| Formula | Symmetry | Case | experiment | Theory | Remark | Result |
|---|---|---|---|---|---|---|
| NiSeS | P213 | - | - | BEEF-vdW | - | formation energy from the elements -0.21 eV atom⁻¹ |
| NiCr3Ta2 | R-3m | - | - | RPA@PBEsol | doubtful: it includes the strain energy of another functional's geometry | formation energy from the elements -0.09 eV atom⁻¹ |
| In3VTi4 | I4/mmm | [100] axis strained uniaxially by +2% | - | SG4 | - | cell volume per atom 17.6 Å³/atom |
| CoGe | P63/mmc | wurtzite starting geometry | - | DFT (LDA) | doubtful: it includes the strain energy of another functional's geometry | formation energy from the elements 0.20 eV atom⁻¹ |
| Al3In4AgBa2 | P-4m2 | - | - | DFT-HSE06 | - | computed band-gap energy 0.00 eV |
| TaMoC2 | P-6m2 | - | - | DFT (LDA) | - | cell volume per atom 10.6 Å³/atom |
| InAl4N2P3 | R3m | - | - | DFT-HSE06 | - | cell volume per atom 17.2 Å³/atom |
| TaCs3Se3Te | Cmc21 | - | - | SCAN | - | computed minimum direct energy gap 2.393 eV |
| AgAlO2 | P63/mmc | -1.2% biaxial strain in the (11-20) plane | unstrained AgAlO2 (2H, P63/mmc): a = 2.896, c = 12.219 Å (single crystal, X-ray diffraction) | DFT-HSE06 | - | lattice parameter a 2.867 angstrom; cell length c 12.07 angstrom; crystallographic density D_x 6.391 g cm⁻³; average nearest-neighbor distance ⟨d_NN⟩ 1.942 angstrom; shortest Al–neighbor distance in the first coordination shell 1.897 angstrom; distance from aluminum to the furthest atom in its first coordination sphere 1.919 angstrom |
| Sn5SSe3Te | I4mm | +1% uniaxial strain along [001] | - | DFT-HSE06 | - | lattice parameter a 4.274 angstrom; cell length c 31.00 angstrom; crystallographic density D_x 5.809 g cm⁻³; average nearest-neighbor distance ⟨d_NN⟩ 2.826 angstrom; shortest Te–neighbor distance in the first coordination shell 3.054 angstrom; distance from tellurium to the furthest atom in its first coordination sphere 3.392 angstrom |
| Ga7P2As4Sb | R3m | - | - | PET-OMAD-S (machine-learned potential) | - | lowest zone-centre optic mode frequency (negative when imaginary) 31.38 cm⁻¹ |
| face-centered cubic Ar | - | - | - | rVV10 | - | cell volume per atom 33.9 Å³/atom |
| RhZrHf4 | P4/mmm | - | - | MS2 | - | DOS within ~0.2 eV of E_F 1.010 states/eV per atom |
| Bi2InZr2Hf4 | Amm2 | - | - | DFT-PBEsol | without LO-TO splitting | highest optical phonon frequency at Γ 231 cm⁻¹ |
| Y2ZnSiN4 | I-42m | - | - | evGW0@PBEsol | - | computed band-gap energy 1.58 eV |
| Sn3InZn4La4 | Pm | - | - | PET-OMat-S (machine-learned potential) | - | VRH shear modulus G 23.90 GPa; isotropic Young's modulus in the Voigt–Reuss–Hill (VRH) scheme 62.44 GPa; ν (Hill average) 0.306; polycrystalline longitudinal sound velocity 3.518 km/s; polycrystalline transverse sound velocity 1.860 km/s; θ_D from the mean sound velocity 209.5 K |